orthorhombic La3NS3 in Pnma, n-type carriers by HSE06+SOC → thermopower at 600 K for a doping level of 1e+18 cm⁻³ -515 uV/K, thermopower at 600 K for a doping level of 1e+19 cm⁻³ -319 uV/K, thermopower at 600 K for a doping level of 1e+20 cm⁻³ -142 uV/K
monoclinic Bi2AsS2 in C2/m, hole-type charge carriers by HSE06+SOC → thermopower at 600 K for a doping level of 1e+18 cm⁻³ 5 uV/K, thermopower at 600 K for a doping level of 1e+19 cm⁻³ 113 uV/K, thermopower at 600 K for a doping level of 1e+20 cm⁻³ 85 uV/K
trigonal barium magnesium hydride Ba2MgH6 in P-3m1, n-type carriers by HSE06+SOC → thermopower at 600 K for a doping level of 1e+18 cm⁻³ -616 uV/K, thermopower at 600 K for a doping level of 1e+19 cm⁻³ -420 uV/K, thermopower at 600 K for a doping level of 1e+20 cm⁻³ -238 uV/K, thermopower at 600 K for a doping level of 1e+21 cm⁻³ -99 uV/K
orthorhombic cesium telluride Cs2Te3 in Cmc21, n-type carriers by HSE06+SOC → thermopower at 600 K for a doping level of 1e+18 cm⁻³ -534 uV/K, thermopower at 600 K for a doping level of 1e+19 cm⁻³ -338 uV/K, thermopower at 600 K for a doping level of 1e+20 cm⁻³ -155 uV/K, thermopower at 600 K for a doping level of 1e+21 cm⁻³ -37 uV/K
trirutile-type Li2GeF6, hole-type charge carriers by HSE06+SOC → thermopower at 600 K for a doping level of 1e+18 cm⁻³ 755 uV/K, thermopower at 600 K for a doping level of 1e+19 cm⁻³ 557 uV/K, thermopower at 600 K for a doping level of 1e+20 cm⁻³ 360 uV/K, thermopower at 600 K for a doping level of 1e+21 cm⁻³ 177 uV/K
α-ZnCl2, n-type carriers by r2SCAN+SOC → thermopower at 600 K for a doping level of 1e+18 cm⁻³ -479 uV/K, thermopower at 600 K for a doping level of 1e+19 cm⁻³ -284 uV/K, thermopower at 600 K for a doping level of 1e+20 cm⁻³ -114 uV/K
rhombohedral potassium barium chromium oxide K2BaCr2O8 in R-3m, n-type carriers by r2SCAN+SOC → thermopower at 600 K for a doping level of 1e+18 cm⁻³ -802 uV/K, thermopower at 600 K for a doping level of 1e+19 cm⁻³ -604 uV/K, thermopower at 600 K for a doping level of 1e+20 cm⁻³ -406 uV/K, thermopower at 600 K for a doping level of 1e+21 cm⁻³ -208 uV/K
hexagonal calcium zinc germanide CaZnGe in P63/mmc, n-type carriers by r2SCAN+SOC (remark: The undoped crystal's own electrons and holes change the coefficient by 10 μV/K or more up to 10²¹ per cm³ at 300 K, up to 10²¹ at 600 K and up to 10²¹ at 900 K, and the second set's often at heavier doping and lower temperature too. Those values hang on the overlap, and on giving electrons and holes the same relaxation time. r2SCAN can close a real gap. HSE06 gives these bands no gap) → thermopower at 600 K for a doping level of 1e+18 cm⁻³ -28 uV/K, thermopower at 600 K for a doping level of 1e+19 cm⁻³ -30 uV/K, thermopower at 600 K for a doping level of 1e+20 cm⁻³ -46 uV/K, thermopower at 600 K for a doping level of 1e+21 cm⁻³ -96 uV/K
monoclinic copper gold selenide CuAuSe4 in P21/m, n-type carriers by HSE06+SOC → thermopower at 600 K for a doping level of 1e+18 cm⁻³ -438 uV/K, thermopower at 600 K for a doping level of 1e+19 cm⁻³ -280 uV/K, thermopower at 600 K for a doping level of 1e+20 cm⁻³ -116 uV/K, thermopower at 600 K for a doping level of 1e+21 cm⁻³ -54 uV/K
monoclinic NaZn(SO4)F in C2/c, hole-type charge carriers by r2SCAN+SOC → thermopower at 600 K for a doping level of 1e+18 cm⁻³ 820 uV/K, thermopower at 600 K for a doping level of 1e+19 cm⁻³ 621 uV/K, thermopower at 600 K for a doping level of 1e+20 cm⁻³ 423 uV/K, thermopower at 600 K for a doping level of 1e+21 cm⁻³ 224 uV/K
triclinic AsTeSe2 in P1, hole-type charge carriers by HSE06+SOC → thermopower at 600 K for a doping level of 1e+18 cm⁻³ 602 uV/K, thermopower at 600 K for a doping level of 1e+19 cm⁻³ 404 uV/K, thermopower at 600 K for a doping level of 1e+20 cm⁻³ 215 uV/K, thermopower at 600 K for a doping level of 1e+21 cm⁻³ 66 uV/K
kermesite (Sb2OS2) in P-1, electrons by r2SCAN+SOC → thermopower at 600 K for a doping level of 1e+18 cm⁻³ -602 uV/K, thermopower at 600 K for a doping level of 1e+19 cm⁻³ -404 uV/K, thermopower at 600 K for a doping level of 1e+20 cm⁻³ -209 uV/K, thermopower at 600 K for a doping level of 1e+21 cm⁻³ -27 uV/K
trigonal magnesium beryllium phosphide MgBe2P2 in P-3m1, n-type carriers by r2SCAN+SOC → thermopower at 600 K for a doping level of 1e+18 cm⁻³ -501 uV/K, thermopower at 600 K for a doping level of 1e+19 cm⁻³ -305 uV/K, thermopower at 600 K for a doping level of 1e+20 cm⁻³ -129 uV/K
BiGeTe3 in P-31m, electrons by r2SCAN+SOC (remark: The undoped crystal's own electrons and holes change the coefficient by 10 μV/K or more up to 10¹⁸ per cm³ at 300 K, up to 10¹⁹ at 600 K and up to 10¹⁹ at 900 K, and the second set's often at heavier doping and lower temperature too. Those values hang on the gap, and on giving electrons and holes the same relaxation time. r2SCAN usually makes a gap too narrow. HSE06 gives these bands a gap of 0.08 eV) → thermopower at 600 K for a doping level of 1e+18 cm⁻³ -91 uV/K, thermopower at 600 K for a doping level of 1e+19 cm⁻³ -160 uV/K, thermopower at 600 K for a doping level of 1e+20 cm⁻³ -114 uV/K
tetragonal hafnium platinum aluminum antimonide Hf2Pt2AlSb in I-42d, n-type carriers by r2SCAN+SOC (remark: The undoped crystal's own electrons and holes change the coefficient by 10 μV/K or more up to 10¹⁸ per cm³ at 900 K, and the second set's often at heavier doping and lower temperature too. Those values hang on the gap, and on giving electrons and holes the same relaxation time. HSE06 gives these bands a gap of 1.24 eV) → thermopower at 600 K for a doping level of 1e+18 cm⁻³ -642 uV/K, thermopower at 600 K for a doping level of 1e+19 cm⁻³ -445 uV/K, thermopower at 600 K for a doping level of 1e+20 cm⁻³ -260 uV/K, thermopower at 600 K for a doping level of 1e+21 cm⁻³ -106 uV/K
Na3BiO4 in P2/c, electrons by HSE06+SOC → thermopower at 600 K for a doping level of 1e+18 cm⁻³ -475 uV/K, thermopower at 600 K for a doping level of 1e+19 cm⁻³ -280 uV/K, thermopower at 600 K for a doping level of 1e+20 cm⁻³ -113 uV/K